| Compound | Space group | Case | Method | Remark | Result |
|---|---|---|---|---|---|
| AgB₃O₅ | Pna2₁, orthorhombic | electron transport | HSE06 + SOC | - | S at carrier concentration 1e+18 cm⁻³ and T = 300 K -483 uV/K; S at carrier concentration 1e+19 cm⁻³ and T = 300 K -288 uV/K; S at carrier concentration 1e+20 cm⁻³ and T = 300 K -118 uV/K; S at carrier concentration 1e+21 cm⁻³ and T = 300 K -29 uV/K |
| α-Ce(SO₄)₂·4H₂O | - | holes | r2SCAN + SOC | The undoped crystal's own electrons and holes change the coefficient by 10 μV/K or more up to 10¹⁸ per cm³ at 900 K, and the second set's often at heavier doping and lower temperature too. Those values hang on the gap, and on giving electrons and holes the same relaxation time. r2SCAN usually makes a gap too narrow. HSE06 gives these bands a gap of 2.56 eV; The holes are so heavy that they may hop rather than move in bands, which the calculation assumes | S at carrier concentration 1e+18 cm⁻³ and T = 300 K 768 uV/K; S at carrier concentration 1e+19 cm⁻³ and T = 300 K 570 uV/K; S at carrier concentration 1e+20 cm⁻³ and T = 300 K 371 uV/K; S at carrier concentration 1e+21 cm⁻³ and T = 300 K 171 uV/K |
| Ba₃SiS₅ | I4/mcm, tetragonal | electron transport | HSE06 + SOC | - | S at carrier concentration 1e+18 cm⁻³ and T = 300 K -529 uV/K; S at carrier concentration 1e+19 cm⁻³ and T = 300 K -333 uV/K; S at carrier concentration 1e+20 cm⁻³ and T = 300 K -154 uV/K; S at carrier concentration 1e+21 cm⁻³ and T = 300 K -64 uV/K |
| Sr₅Mo₂N₇ | P1̄, triclinic | electron transport | HSE06 + SOC | - | S at carrier concentration 1e+18 cm⁻³ and T = 300 K -613 uV/K; S at carrier concentration 1e+19 cm⁻³ and T = 300 K -416 uV/K; S at carrier concentration 1e+20 cm⁻³ and T = 300 K -225 uV/K; S at carrier concentration 1e+21 cm⁻³ and T = 300 K -70 uV/K |
| Ca₂ZnBi₂ | Cmc2₁, orthorhombic | electron transport | HSE06 + SOC | - | S at carrier concentration 1e+18 cm⁻³ and T = 300 K -20 uV/K; S at carrier concentration 1e+19 cm⁻³ and T = 300 K -29 uV/K; S at carrier concentration 1e+20 cm⁻³ and T = 300 K -50 uV/K; S at carrier concentration 1e+21 cm⁻³ and T = 300 K -19 uV/K |
| Li₂CuAs | P6₃/mmc, hexagonal | electron transport | HSE06 + SOC | - | S at carrier concentration 1e+18 cm⁻³ and T = 300 K 29 uV/K; S at carrier concentration 1e+19 cm⁻³ and T = 300 K 28 uV/K; S at carrier concentration 1e+20 cm⁻³ and T = 300 K 20 uV/K; S at carrier concentration 1e+21 cm⁻³ and T = 300 K -12 uV/K |
| BaBi₆O₄(PO₄)₄ | P1̄, triclinic | electron transport | HSE06 + SOC | - | S at carrier concentration 1e+18 cm⁻³ and T = 300 K -683 uV/K; S at carrier concentration 1e+19 cm⁻³ and T = 300 K -484 uV/K; S at carrier concentration 1e+20 cm⁻³ and T = 300 K -286 uV/K; S at carrier concentration 1e+21 cm⁻³ and T = 300 K -89 uV/K |
| SD-Li₂PO₂N | - | holes | r2SCAN + SOC | The holes are so heavy that they may hop rather than move in bands, which the calculation assumes | S at carrier concentration 1e+18 cm⁻³ and T = 300 K 825 uV/K; S at carrier concentration 1e+19 cm⁻³ and T = 300 K 626 uV/K; S at carrier concentration 1e+20 cm⁻³ and T = 300 K 429 uV/K; S at carrier concentration 1e+21 cm⁻³ and T = 300 K 238 uV/K |
| Sr₂OTe | P4/nmm, tetragonal | holes | HSE06 + SOC | - | S at carrier concentration 1e+18 cm⁻³ and T = 300 K 549 uV/K; S at carrier concentration 1e+19 cm⁻³ and T = 300 K 351 uV/K; S at carrier concentration 1e+20 cm⁻³ and T = 300 K 161 uV/K; S at carrier concentration 1e+21 cm⁻³ and T = 300 K 39 uV/K |
| Ta3Ga2 | P4/mbm | electrons | HSE06 + SOC | - | S at carrier concentration 1e+18 cm⁻³ and T = 300 K 8 uV/K; S at carrier concentration 1e+19 cm⁻³ and T = 300 K 8 uV/K; S at carrier concentration 1e+20 cm⁻³ and T = 300 K 8 uV/K; S at carrier concentration 1e+21 cm⁻³ and T = 300 K 9 uV/K |
| BaCuSi₂P₃ | P2₁/m, monoclinic | holes | HSE06 + SOC | - | S at carrier concentration 1e+18 cm⁻³ and T = 300 K 459 uV/K; S at carrier concentration 1e+19 cm⁻³ and T = 300 K 266 uV/K; S at carrier concentration 1e+20 cm⁻³ and T = 300 K 108 uV/K; S at carrier concentration 1e+21 cm⁻³ and T = 300 K 25 uV/K |
| Ca2OTe | P4/nmm | holes | HSE06 + SOC | - | S at carrier concentration 1e+18 cm⁻³ and T = 300 K 513 uV/K; S at carrier concentration 1e+19 cm⁻³ and T = 300 K 318 uV/K; S at carrier concentration 1e+20 cm⁻³ and T = 300 K 142 uV/K; S at carrier concentration 1e+21 cm⁻³ and T = 300 K 33 uV/K |
| In₂Te₂S | Imm2, orthorhombic | electron transport | HSE06 + SOC | - | S at carrier concentration 1e+18 cm⁻³ and T = 300 K -263 uV/K; S at carrier concentration 1e+19 cm⁻³ and T = 300 K -100 uV/K; S at carrier concentration 1e+20 cm⁻³ and T = 300 K -79 uV/K |
| Dion–Jacobson RbNdTa₂O₇ | P4/mmm, tetragonal | holes | r2SCAN + SOC | - | S at carrier concentration 1e+18 cm⁻³ and T = 300 K 687 uV/K; S at carrier concentration 1e+19 cm⁻³ and T = 300 K 489 uV/K; S at carrier concentration 1e+20 cm⁻³ and T = 300 K 291 uV/K; S at carrier concentration 1e+21 cm⁻³ and T = 300 K 112 uV/K |
| Ba₂AuAs | Fm3̄m, cubic | electron transport | HSE06 + SOC | - | S at carrier concentration 1e+18 cm⁻³ and T = 300 K -460 uV/K; S at carrier concentration 1e+19 cm⁻³ and T = 300 K -265 uV/K; S at carrier concentration 1e+20 cm⁻³ and T = 300 K -100 uV/K; S at carrier concentration 1e+21 cm⁻³ and T = 300 K -28 uV/K |
| ordered ZnSe₀.₅S₀.₅ | P4̄m2, tetragonal | electron transport | HSE06 + SOC | - | S at carrier concentration 1e+18 cm⁻³ and T = 300 K -269 uV/K; S at carrier concentration 1e+19 cm⁻³ and T = 300 K -104 uV/K; S at carrier concentration 1e+20 cm⁻³ and T = 300 K -27 uV/K |
| MgTiIrGa | F-43m | holes | r2SCAN + SOC | The undoped crystal's own electrons and holes change the coefficient by 10 μV/K or more up to 10¹⁸ per cm³ at 900 K, and the second set's often at heavier doping and lower temperature too. Those values hang on the gap, and on giving electrons and holes the same relaxation time. HSE06 gives these bands a gap of 1.49 eV | S at carrier concentration 1e+18 cm⁻³ and T = 300 K 605 uV/K; S at carrier concentration 1e+19 cm⁻³ and T = 300 K 408 uV/K; S at carrier concentration 1e+20 cm⁻³ and T = 300 K 220 uV/K; S at carrier concentration 1e+21 cm⁻³ and T = 300 K 91 uV/K |
| NaSi | C2/c | holes | HSE06 + SOC | - | S at carrier concentration 1e+18 cm⁻³ and T = 300 K 593 uV/K; S at carrier concentration 1e+19 cm⁻³ and T = 300 K 394 uV/K; S at carrier concentration 1e+20 cm⁻³ and T = 300 K 198 uV/K; S at carrier concentration 1e+21 cm⁻³ and T = 300 K 59 uV/K |
| CdZn4O5 | I-4m2 | electrons | HSE06 + SOC | - | S at carrier concentration 1e+18 cm⁻³ and T = 300 K -309 uV/K; S at carrier concentration 1e+19 cm⁻³ and T = 300 K -133 uV/K; S at carrier concentration 1e+20 cm⁻³ and T = 300 K -36 uV/K |
| CoPSe | P21/c | electrons | r2SCAN + SOC | The undoped crystal's own electrons and holes change the coefficient by 10 μV/K or more up to 10¹⁸ per cm³ at 300 K, up to 10¹⁹ at 600 K and up to 10²⁰ at 900 K, and the second set's often at heavier doping and lower temperature too. Those values, of which some even have their sign reversed, hang on the gap, and on giving electrons and holes the same relaxation time. r2SCAN usually makes a gap too narrow. HSE06 gives these bands a gap of 0.92 eV | S at carrier concentration 1e+18 cm⁻³ and T = 300 K -513 uV/K; S at carrier concentration 1e+19 cm⁻³ and T = 300 K -381 uV/K; S at carrier concentration 1e+20 cm⁻³ and T = 300 K -196 uV/K; S at carrier concentration 1e+21 cm⁻³ and T = 300 K -64 uV/K |
| TbAgPb | P6₃mc, hexagonal | holes | r2SCAN + SOC | The undoped crystal's own electrons and holes change the coefficient by 10 μV/K or more up to 10²⁰ per cm³ at 300 K, up to 10²⁰ at 600 K and up to 10²¹ at 900 K, and the second set's often at heavier doping and lower temperature too. Those values, of which some even have their sign reversed, hang on the overlap, and on giving electrons and holes the same relaxation time. r2SCAN can close a real gap. In the DFT code and without spin-orbit coupling, HSE06 gives these bands no gap | S at carrier concentration 1e+18 cm⁻³ and T = 300 K -16 uV/K; S at carrier concentration 1e+19 cm⁻³ and T = 300 K -16 uV/K; S at carrier concentration 1e+20 cm⁻³ and T = 300 K -16 uV/K; S at carrier concentration 1e+21 cm⁻³ and T = 300 K 11 uV/K |
| Zr₃Pd₄Bi₂Sb₂ | I4̄2m, tetragonal | electron transport | r2SCAN + SOC | The undoped crystal's own electrons and holes change the coefficient by 10 μV/K or more up to 10¹⁸ per cm³ at 600 K and up to 10¹⁹ at 900 K, and the second set's often at heavier doping and lower temperature too. Those values hang on the gap, and on giving electrons and holes the same relaxation time. HSE06 gives these bands a gap of 0.58 eV | S at carrier concentration 1e+18 cm⁻³ and T = 300 K -372 uV/K; S at carrier concentration 1e+19 cm⁻³ and T = 300 K -186 uV/K; S at carrier concentration 1e+20 cm⁻³ and T = 300 K -88 uV/K; S at carrier concentration 1e+21 cm⁻³ and T = 300 K -59 uV/K |
| MgGeSe₂ | P3̄m1, trigonal | electron transport | HSE06 + SOC | - | S at carrier concentration 1e+18 cm⁻³ and T = 300 K -289 uV/K; S at carrier concentration 1e+19 cm⁻³ and T = 300 K -123 uV/K; S at carrier concentration 1e+20 cm⁻³ and T = 300 K -98 uV/K; S at carrier concentration 1e+21 cm⁻³ and T = 300 K -44 uV/K |
| C₁₂H₂₄CaCl₂N₆O₇ | C2, monoclinic | electron transport | HSE06 + SOC | - | S at carrier concentration 1e+18 cm⁻³ and T = 300 K -706 uV/K; S at carrier concentration 1e+19 cm⁻³ and T = 300 K -508 uV/K; S at carrier concentration 1e+20 cm⁻³ and T = 300 K -314 uV/K; S at carrier concentration 1e+21 cm⁻³ and T = 300 K -133 uV/K |
| C₁₂H₈O₁₄Sr₂ | P1̄, triclinic | holes | r2SCAN + SOC | - | S at carrier concentration 1e+18 cm⁻³ and T = 300 K 634 uV/K; S at carrier concentration 1e+19 cm⁻³ and T = 300 K 436 uV/K; S at carrier concentration 1e+20 cm⁻³ and T = 300 K 243 uV/K; S at carrier concentration 1e+21 cm⁻³ and T = 300 K 68 uV/K |
| Sb₃AsTe₆ | P2₁/m, monoclinic | holes | HSE06 + SOC | - | S at carrier concentration 1e+18 cm⁻³ and T = 300 K 512 uV/K; S at carrier concentration 1e+19 cm⁻³ and T = 300 K 362 uV/K; S at carrier concentration 1e+20 cm⁻³ and T = 300 K 170 uV/K; S at carrier concentration 1e+21 cm⁻³ and T = 300 K 36 uV/K |
| LiSr₂NH₂ | Pnma, orthorhombic | electron transport | r2SCAN + SOC | - | S at carrier concentration 1e+18 cm⁻³ and T = 300 K -637 uV/K; S at carrier concentration 1e+19 cm⁻³ and T = 300 K -439 uV/K; S at carrier concentration 1e+20 cm⁻³ and T = 300 K -245 uV/K; S at carrier concentration 1e+21 cm⁻³ and T = 300 K -91 uV/K |
| SrB₂S₄ | R3̄, rhombohedral | holes | r2SCAN + SOC | - | S at carrier concentration 1e+18 cm⁻³ and T = 300 K 732 uV/K; S at carrier concentration 1e+19 cm⁻³ and T = 300 K 533 uV/K; S at carrier concentration 1e+20 cm⁻³ and T = 300 K 336 uV/K; S at carrier concentration 1e+21 cm⁻³ and T = 300 K 145 uV/K |
| gamma-SnF2 | P41212 | electrons | HSE06 + SOC | - | S at carrier concentration 1e+18 cm⁻³ and T = 300 K -536 uV/K; S at carrier concentration 1e+19 cm⁻³ and T = 300 K -339 uV/K; S at carrier concentration 1e+20 cm⁻³ and T = 300 K -157 uV/K; S at carrier concentration 1e+21 cm⁻³ and T = 300 K -57 uV/K |
| Zr2ON2 | P1 | holes | HSE06 + SOC | - | S at carrier concentration 1e+18 cm⁻³ and T = 300 K 603 uV/K; S at carrier concentration 1e+19 cm⁻³ and T = 300 K 406 uV/K; S at carrier concentration 1e+20 cm⁻³ and T = 300 K 216 uV/K; S at carrier concentration 1e+21 cm⁻³ and T = 300 K 58 uV/K |
| Sr4Bi6O19 | I23 | holes | HSE06 + SOC | The holes are so heavy that they may hop rather than move in bands, which the calculation assumes | S at carrier concentration 1e+18 cm⁻³ and T = 300 K 814 uV/K; S at carrier concentration 1e+19 cm⁻³ and T = 300 K 615 uV/K; S at carrier concentration 1e+20 cm⁻³ and T = 300 K 416 uV/K; S at carrier concentration 1e+21 cm⁻³ and T = 300 K 212 uV/K |
| euclase (BeAlSiO₄(OH)) | - | electron transport | r2SCAN + SOC | - | S at carrier concentration 1e+18 cm⁻³ and T = 300 K -398 uV/K; S at carrier concentration 1e+19 cm⁻³ and T = 300 K -208 uV/K; S at carrier concentration 1e+20 cm⁻³ and T = 300 K -67 uV/K |